DFT results

Within DFT-PBEsol, NbO2 (I4_1/a) (-0.8% uniaxial deformation along [001]) is found to have a volume of 11.5 Å³/atom.
RhCo2Ni (Pmm2) was studied in PET-OMat-S (machine-learned potential), where its lowest optical phonon at the zone centre (negative if imaginary) equals 126.2 cm⁻¹.